Task: estimate the r²SCAN result for MgHg2ZnTe4 in P-4m2.
Answer: hole effective mass (harmonic mean over directions) 0.162 mₑ

Task: estimate the DD-RSH-CAM result for MoSeTe in Pm.
Answer: calculated bandgap energy 1.31 eV